First-principles data

PBEsol gives diffusion of the Al vacancy along the coincidence interface of Al-terminated θ-CuAl2(001) with N-terminated WC-type TaN(0001) (3:15 coincidence cell, rotation angle 15°, TaN strained by 0.1% and -3.7%) (remark: the same calculation in r2SCAN missed its lab check; an idealized interface) a migration barrier (along [010]) of 1.25 eV, a migration barrier (along [-100]) of 1.25 eV, a migration barrier in the easiest direction minus the bulk's of 0.73 eV and a migration barrier in the easiest direction minus the bulk's, plus the segregation energy of -0.19 eV.

r²SCAN gives vacancy-mediated zirconium diffusion in purple plague (Fm-3m) (occupying the Al lattice site, associated with a missing Al atom) (remark: not checked against measurements; activation energies built on it missed their lab check) a migration barrier (in all three dimensions) of 1.02 eV and a top of the highest hop in which the guest moves (above the lowest guest-vacancy pair) of 0.68 eV.

r²SCAN predicts that cobalt interstitial migration in zirconium disilicide (Cmcm) (unit cell chosen so that c < a < b) (remark: not checked against measurements) has a migration barrier (along [001]) of 3.78 eV, a upper bound on the migration barrier (within the (010) plane) of 3.81 eV, a upper bound on the migration barrier (in all three dimensions) of 4.99 eV and a solution energy at the highest saddle (against bulk Co) of 2.52 eV.

RPBE on r2SCAN geometries predicts that Hf migration by the vacancy mechanism in Nb (Im-3m) (on Nb's site, paired with a vacancy of Nb) (remark: not checked against measurements) has a migration barrier (in all three dimensions) of 0.60 eV, a top of the highest hop in which the guest moves (above the lowest guest-vacancy pair) of 0.39 eV and a solute-vacancy binding energy (positive if they attract) of 0.34 eV.

RPBE predicts that diffusion of the interstitial F along the coincidence interface of C54 TiSi2(001) with Si-terminated 3C-SiC(111) (3:7 commensurate surface cells, twist angle 10.7°, in-plane strains of 1.6% and 1% in SiC, axes chosen so that a < b < c) (remark: the same calculation in r2SCAN missed its lab check; an idealized interface; some host atoms leave their sites in the lowest form) has a migration barrier (along [110]) of 1.48 eV, a migration barrier (in the plane, perpendicular to [110]) of 1.48 eV, a migration barrier in the easiest direction minus the bulk's of 1.22 eV and a migration barrier in the easiest direction minus the bulk's, plus the segregation energy of -0.87 eV.

PBEsol on r2SCAN geometries gives Hf migration by the vacancy mechanism in TaB2 (P6/mmm) (on Ta's site, paired with a vacancy of Ta) (remark: not checked against measurements; activation energies built on it missed their lab check) a migration barrier (within the (001) plane) of 6.65 eV, a upper bound on the migration barrier (in all three dimensions) of 9.53 eV and a top of the highest hop in which the guest moves (above the lowest guest-vacancy pair) of 6.65 eV.

RPBE on r2SCAN geometries predicts that Sb migration by the interstitial mechanism in TiSi (Pnma) (axes b < c < a) (remark: not checked against measurements) has a migration barrier (along [100]) of 2.02 eV, a migration barrier (in all three dimensions) of 2.82 eV, a solution energy at the highest saddle (against bulk Sb) of 7.61 eV, an energy of the true interstitial above the lowest form, where it takes a host atom's site of 2.23 eV and a migration barrier as a true interstitial, never resting on a host atom's site of 0.60 eV.

RPBE on r2SCAN geometries gives Ni migration by the interstitial mechanism in W (Pm-3n) (remark: not checked against measurements; activation energies built on it missed their lab check) a migration barrier (in all three dimensions) of 0.59 eV.

RPBE on r2SCAN geometries predicts that Sc migration by the vacancy mechanism in NiAl (Pm-3m) (on Al's site, paired with a vacancy of Al) (remark: not checked against measurements; an upper bound; activation energies built on it missed their lab check) has a migration barrier (in all three dimensions) of 1.86 eV and a top of the highest hop in which the guest moves (above the lowest guest-vacancy pair) of 1.04 eV.

RPBE on r2SCAN geometries gives vacancy-mediated beryllium diffusion in OsAl (Pm-3m) (occupying the Os lattice site, associated with a missing Os atom) (remark: not checked against measurements; an upper bound; activation energies built on it missed their lab check) a migration barrier (in all three dimensions) of 2.68 eV and a top of the highest hop in which the guest moves (above the lowest guest-vacancy pair) of 2.34 eV.

RPBE predicts that diffusion of the pair of substitutional W and a vacancy on Al sites in bulk L12 Al3Sc (remark: not checked against measurements) has a migration barrier of 2.18 eV.

r²SCAN predicts that diffusion of the pair of substitutional Mn and a vacancy on Si sites in bulk C54 TiSi2 (remark: not checked against measurements) has a migration barrier of 0.90 eV.

optB86b-vdW on r2SCAN geometries gives vacancy-mediated zinc diffusion in zirconium carbide (Fm-3m) (occupying the C lattice site, associated with a missing C atom) (remark: not checked against measurements; activation energies built on it missed their lab check) a migration barrier (in all three dimensions) of 3.28 eV and a top of the highest hop in which the guest moves (above the lowest guest-vacancy pair) of 1.88 eV.

r²SCAN predicts that vacancy-mediated lanthanum diffusion in ruthenium monosilicide (Pm-3m) (occupying the Si lattice site, associated with a missing Si atom) (remark: not checked against measurements; activation energies built on it missed their lab check) has a migration barrier (in all three dimensions) of 1.56 eV and a top of the highest hop in which the guest moves (above the lowest guest-vacancy pair) of 0.81 eV.

HSE06 on r2SCAN geometries gives Ag migration by the vacancy mechanism in NbC (Fm-3m) (on C's site, paired with a vacancy of C) (remark: not checked against measurements; a hybrid on so coarse a k-mesh is unreliable in a metal; activation energies built on it missed their lab check) a migration barrier (in all three dimensions) of 3.12 eV.

r²SCAN predicts that diffusion of the pair of substitutional As and a vacancy on Si sites along the Σ11 (113)[1-10] symmetric tilt grain boundary in fluorite CoSi2 (remark: not checked against measurements; a lower path may exist) has a migration barrier (along [1-10]) of 2.12 eV, a migration barrier (along [33-2]) of 2.61 eV, a migration barrier in the easiest direction minus the bulk's of 0.11 eV and a migration barrier in the easiest direction minus the bulk's, plus the segregation energy of -1.63 eV.

RPBE gives diffusion of the interstitial Cl along the Σ7 (21-30) twin boundary in WC-type TaN (remark: not checked against measurements) a migration barrier (along [0001]) of 2.57 eV.

PBEsol gives diffusion of the Cu vacancy along the Σ5 (310)[001] symmetric tilt grain boundary in θ-CuAl2 (remark: not checked against measurements) a migration barrier (along [001]) of 1.12 eV, a migration barrier (along [1-30]) of 2.06 eV, a migration barrier in the easiest direction minus the bulk's of 0.34 eV and a migration barrier in the easiest direction minus the bulk's, plus the segregation energy of 0.07 eV.

r²SCAN gives Os migration by the vacancy mechanism in ScAl (Pm-3m) (on Al's site, paired with a vacancy of Al) (remark: not checked against measurements; activation energies built on it missed their lab check) a migration barrier (in all three dimensions) of 3.02 eV and a top of the highest hop in which the guest moves (above the lowest guest-vacancy pair) of 3.02 eV.

r²SCAN predicts that platinum interstitial migration in cubic yttria (path: the lowest for long-range travel, charge 0) (remark: not checked against measurements) has a migration barrier of 1.49 eV, a migration volume (positive if pressure raises the barrier) of -8.2 Å³, a slope of the migration barrier with tensile biaxial strain in the (001) plane (minimum over orientations) of 6 meV/%, a slope of the migration barrier with tensile biaxial strain in the (001) plane (maximum over orientations) of 142 meV/%, a slope of the migration barrier with tensile strain under uniaxial stress along [110] (minimum over orientations) of -78 meV/% and a slope of the migration barrier with tensile strain under uniaxial stress along [110] (maximum over orientations) of 142 meV/%.

optB86b-vdW on r2SCAN geometries gives K migration by the vacancy mechanism in Ti (P63/mmc) (on Ti's site, paired with a vacancy of Ti) (remark: not checked against measurements; a structure wasn't relaxed in its final electronic state) a migration barrier (in all three dimensions) of 1.26 eV, a top of the highest hop in which the guest moves (above the lowest guest-vacancy pair) of 1.27 eV and a solute-vacancy binding energy (positive if they attract) of 1.11 eV.

RPBE on r2SCAN geometries gives vacancy-mediated iridium diffusion in tantalum carbide (Fm-3m) (occupying the Ta lattice site, associated with a missing Ta atom) (remark: not checked against measurements; activation energies built on it missed their lab check) a migration barrier (in all three dimensions) of 4.46 eV and a top of the highest hop in which the guest moves (above the lowest guest-vacancy pair) of 2.19 eV.

RPBE on r2SCAN geometries predicts that vacancy-mediated titanium diffusion in Mo₃Al (Pm-3n) (occupying the Mo lattice site, associated with a missing Mo atom) (remark: not checked against measurements; an upper bound; activation energies built on it missed their lab check) has a migration barrier (in all three dimensions) of 3.31 eV and a top of the highest hop in which the guest moves (above the lowest guest-vacancy pair) of 2.75 eV.

optB86b-vdW on r2SCAN geometries predicts that Os migration by the interstitial mechanism in Ta2AlC (P63/mmc) (remark: not checked against measurements) has a migration barrier (within the (001) plane) of 0.62 eV, a upper bound on the migration barrier (in all three dimensions) of 6.83 eV and a solution energy at the highest saddle (against bulk Os) of 2.31 eV.

RPBE on r2SCAN geometries gives vacancy-mediated antimony diffusion in gold (Fm-3m) (occupying the Au lattice site, associated with a missing Au atom) (remark: not checked against measurements) a migration barrier (in all three dimensions) of 0.50 eV, a top of the highest hop in which the guest moves (above the lowest guest-vacancy pair) of 0.44 eV and a solute-vacancy binding energy (positive if they attract) of 0.15 eV.

r²SCAN gives vacancy-mediated lanthanum diffusion in RuTi (Pm-3m) (occupying the Ti lattice site, associated with a missing Ti atom) (remark: not checked against measurements; an upper bound; activation energies built on it missed their lab check) a migration barrier (in all three dimensions) of 2.91 eV and a top of the highest hop in which the guest moves (above the lowest guest-vacancy pair) of 0.73 eV.

RPBE on r2SCAN geometries predicts that vanadium interstitial migration in tungsten carbide (P-6m2) (remark: not checked against measurements) has a migration barrier (within the (001) plane) of 2.20 eV, a migration barrier (in all three dimensions) of 3.11 eV and a solution energy at the highest saddle (against bulk V) of 10.42 eV.

r²SCAN predicts that palladium interstitial migration in anatase titanium dioxide (path: the lowest for long-range travel, charge +2) (remark: not checked against measurements) has a migration barrier of 1.38 eV, a migration volume (positive if pressure raises the barrier) of 3.6 Å³, a slope of the migration barrier with tensile biaxial strain in the (001) plane of 11 meV/%, a slope of the migration barrier with tensile strain under uniaxial stress along [100] (minimum over orientations) of -72 meV/% and a slope of the migration barrier with tensile strain under uniaxial stress along [100] (maximum over orientations) of 81 meV/%.

PBEsol on r2SCAN geometries predicts that vacancy-mediated iron diffusion in niobium disilicide (P6₂22) (occupying the Nb lattice site, associated with a missing Nb atom) (remark: not checked against measurements; an upper bound; activation energies built on it missed their lab check) has a migration barrier (in all three dimensions) of 4.90 eV and a top of the highest hop in which the guest moves (above the lowest guest-vacancy pair) of 4.63 eV.

optB86b-vdW on r2SCAN geometries gives vacancy-mediated cadmium diffusion in rhodium aluminide (Pm-3m) (occupying the Al lattice site, associated with a missing Al atom) (remark: not checked against measurements; activation energies built on it missed their lab check) a migration barrier (in all three dimensions) of 2.05 eV and a top of the highest hop in which the guest moves (above the lowest guest-vacancy pair) of 2.05 eV.

r²SCAN predicts that gallium interstitial migration in α-beryllium oxide (path: the lowest for long-range travel within one plane, charge +1) (remark: not checked against measurements) has a migration barrier of 1.51 eV.

r²SCAN gives Mg migration by the interstitial mechanism in IrSi (Pnma) (axes b < a < c) (remark: not checked against measurements) a migration barrier (along [010]) of 1.25 eV, a migration barrier (within the (100) plane) of 1.75 eV, a migration barrier (in all three dimensions) of 2.18 eV, a solution energy at the highest saddle (against bulk Mg) of 2.84 eV, an energy of the true interstitial above the lowest form, where it takes a host atom's site of 0.85 eV and a migration barrier as a true interstitial, never resting on a host atom's site of 0.90 eV.